Simulation summary

Q: What does the study of doping limits (r2SCAN, against HSE06's band edges) give for Mg₂OsH₆ (space group Fm3̄m)?
A: The p-type doping limit above the valence-band top is 1.60 eV and the n-type doping limit below the conduction-band bottom is 0.98 eV.

Task: estimate the the study of doping limits (r2SCAN, against HSE06's band edges) result for barium imide (space group Pnma).
Answer: p-type doping limit above the valence-band top 1.60 eV

Q: What does the study of doping limits (r2SCAN+rVV10, against HSE06's band edges) give for RbScTe₂ (space group R3̄m)?
A: The p-type doping limit above the valence-band top is -0.92 eV and the n-type doping limit below the conduction-band bottom is -0.64 eV.

Q: What does the study of doping limits (r2SCAN, against HSE06's band edges) give for chalcopyrite magnesium silicon phosphide?
A: The p-type doping limit above the valence-band top is 0.27 eV, the n-type doping limit below the conduction-band bottom is -0.42 eV and the higher doping limit is 0.27 eV.

Q: What does the study of doping limits (r2SCAN+rVV10, against HSE06's band edges) give for LiBiO2 (space group C2/c)?
A: The p-type doping limit above the valence-band top is 1.11 eV and the n-type doping limit below the conduction-band bottom is -0.15 eV.

Task: estimate the the study of doping limits (r2SCAN, against HSE06's band edges) result for Ca₂CuO₂Cl (space group R3̄m).
Answer: p-type doping limit above the valence-band top 0.20 eV and n-type doping limit below the conduction-band bottom 1.81 eV

Task: estimate the the study of doping limits (r2SCAN+rVV10, against HSE06's band edges) result for RbCuTe (space group P6₃/mmc).
Answer: p-type doping limit above the valence-band top -1.12 eV and n-type doping limit below the conduction-band bottom 1.10 eV

Q: What does the study of doping limits (r2SCAN, against HSE06's band edges) give for Cs₂ZnO₂ (space group I4/mmm)?
A: The p-type doping limit above the valence-band top is 0.57 eV and the n-type doping limit below the conduction-band bottom is -0.19 eV.